Simulation summary

At the r2SCAN meta-GGA level, a neutral P monovacancy (V_P) in CaMgP (#139) (calculated in a cell of 30 atoms) shows an average displacement of first-nearest-neighbor atoms away from the defect site of 0.049 Å and a largest displacement of a host atom of 0.069 Å.
According to HSE06 hybrid DFT, In3GaP3As (P3m1) has a calculated width of the largest electronic gap close to EF of 0.870 eV and a calculated HOMO-LUMO gap of 0.870 eV.
At the DFT-LDA level, a 2D sheet of Sb6S4Se2Te3 (#8) (layer number N = 1) (remark: doubtful: it includes the strain energy of another functional's geometry) shows an enthalpy of formation of -0.20 eV/atom.
At the DFT-LDA level, In on the Hf site (In_Hf) (8-fold site) in Hf5Ge3 (#193) (1 out of 20) (remark: doubtful: it includes the strain energy of another functional's geometry) shows a ΔE_sub of 2.23 eV.
At the r²SCAN-L level, Ni3In (Pm-3m) shows a density of states N(E) averaged over approximately EF ± 0.4 eV of 0.887 states/eV per atom, a spin polarization ratio near the Fermi energy of -39.06 % and a highest spin magnetic moment among all atomic sites of 0.291 μB.
At the PET-OMat-S (machine-learned potential) level, the (1 1 0) face of Fe2PtPd (#123) (d_slab = 5.7 Å) shows an E_surf of 2.02 J/m2.
At the PBEsol+DMFT level, the (10-11) face of SrMn2F6 (#162) (d_slab = 14.0 Å) shows a largest long-lived d-shell local moment in the paramagnetic state of 4.920 μB and an instantaneous d-shell moment (maximum over sites) of 4.928 μB.
At the DFT (PBEsol) level, the (0 1 0) face of MgCu2In2S5 (#8) (d_slab = 5.9 Å) shows an E_vac − EF of 4.72 eV.